First-principles data

crystal & space group & theory & ρλ figure of merit along the worst transport axis [×10⁻¹⁶ Ω m²] \\
\hline
Ge₂SbS₃ & P2₁/m & r²SCAN+rVV10 & 319 \\
Pt5ZnAs & P4/mmm & r²SCAN & 15.8 \\